| Formula | System | Method | Remark | Result |
|---|---|---|---|---|
| gas-phase electron-impact dissociative ionization CH3CHF + e⁻ → F⁺ + CH3CH + 2e⁻ | parent molecule: 1-fluoroethyl radical | r2SCAN-D4//ωB97X-D3(BJ) | not checked against measurements; a ground state's spin is unsure | 0 K thermochemical threshold energy 22.65 eV |
| reaction NbH3Cp2(g) + 2 Si2H6(g) → NbSi2(s) + 2 cyclo[CH(SiH3)CHCHCHCH](g) + 9/2 H2(g) | - | RPBE//rev-vdW-DF2 | this method missed its lab check, putting depositions too far uphill | electronic contribution to the reaction energy -0.71 eV; ΔG at 200 °C with each gas at 1 bar -2.79 eV; ΔG at 300 °C with each gas at 1 bar -3.18 eV; ΔG at 400 °C with each gas at 1 bar -3.58 eV |
| the transition state of the gas-phase reaction Hf(N(CH3)2)4 + cyclo[NHSiH2NHSiH2] → Hf(NHSiH2NHSiH2N(CH3)2)(N(CH3)2)3 | singlet path, step 2 of 2; second reactant: a molecular model of a silazane ring of two Si; surface modeled: silicon nitride | ωB97X-D3(BJ) | - | r(Hf–N) of the scissile bond 2.29 angstrom; bond order (Mayer) of the Hf–N bond broken on going from reactants to products 0.48; r(Si–N) of the scissile bond 1.89 angstrom; bond order (Mayer) of the Si–N bond broken on going from reactants to products 0.73; d(Hf–N) for the bond formed by the reaction 2.34 angstrom; Hf-N Mayer bond order (bond formed by the reaction) 0.42 |
| gas-phase reaction Si(CH3)3(N(CH3)2) + Si(NH2)4 → Si(CH3)3(NH2) + Si(NH2)3(N(CH3)2) | second reactant: a molecular model of an amino group; surface modeled: silicon nitride | PW6B95-D3(BJ)//ωB97X-D3(BJ) | not checked against measurements | H(TS) − ΣH(isolated starting reactants) at 298 K for step 1 of 2 on the singlet path 106.2 kJ/mol |
| Σ21 (4-21)[11-2] symmetric tilt grain boundary in bcc W | - | LAK + Landauer transport | the same calculation in r2SCAN missed its lab check | specific resistance (resistance × area) 1.64 fΩ m²; R̄ 54.9 %; area-normalized Landauer conductance 0.3341 ×10¹⁵ S/m² |
| the aqueous oxidation of the Si-H bond of SiH(GeH3)2-H (a cluster model of SiGe) by HO2⁻ | 3 further explicit waters, etchant at 1 mol/L, multistep oxidation | r2SCAN-D4/SMD//B3LYP-D4 | this method missed its lab check; the change with temperature is unreliable | log10 of the per-bond transition state theory rate in s⁻¹ at 80 °C in 1 M etchant 5.5 |
| neutral loss of CF3 on electron ionization of gaseous SeH(CF3) (products: SeH⁺ + CF3 + 2 e⁻) | - | B2GP-PLYP-D3(BJ)//ωB97X-D3(BJ) | not checked against measurements | 0 K thermochemical threshold energy 12.34 eV |
| bare Rh(111) | O atom (in MoO2; bonded to Mo) of the adsorbed product of the step MoO2Cl* → MoO2* + Cl* (earlier: MoO2Cl2 dissociates at its bond to Cl), coverage 1.01 per nm² | RPBE ΔSCF on r2SCAN+rVV10 geometries | not checked against measurements; the product may have lower forms | O 1s XPS chemical shift referenced to O bonded to Mo in the free MoO2Cl2 molecule after addition of the adsorbate-free surface's work function -4.24 eV |